Simulation summary

* H-covered Si(110), reaction GeH3SiH3(g) + H* → SiH3* + GeH4(g) (exchange with a surface group; the molecule's Si atom gives one of its own H atoms to the leaving group, and takes the surface's) at a surface Si atom, 1.25 nm² cell: HSE06-D3(BJ)//r²SCAN+rVV10 with a CCSD(T) cluster correction (remark: not checked against measurements) ΔE_ads of the pre-reaction complex (negative when bound) -0.32 eV, net energy change from isolated reactants to isolated products -0.14 eV, energy of the adsorbed products relative to the separated reactants, prior to desorption -0.32 eV, volatile by-product desorption energy 0.18 eV
* amorphous SiO2 with a free OH density of 1.4 nm⁻², etch step (*O)2SiF2 + Cl2(g) → (*O)SiClF2 + *OCl (Cl2 breaking the Si-O back bond; once the site has reacted with 1 HF), Si center, neighbors before reaction F (1.58 Å), F (1.58 Å), O (1.59 Å) and O (1.60 Å), scission of the 1.59 Å bond, 1.45 nm² cell: HSE06-D3(BJ)//r²SCAN+rVV10 (remark: not checked against measurements; one patch of a glass that a learned potential made; one site of one small amorphous model; the surface is metastable, as it has a lower form) ΔE_ads prior to reaction (< 0 when bound) -0.40 eV, reaction energy from separated reactants to product 1.21 eV, E(product) − E(separated reactants) at the best site found 1.18 eV